Calculated properties

hybrid DFT (HSE06) predicts that Li₂BeSiS₄ (space group No. 82) has an enthalpy of formation of -1.19 eV/atom.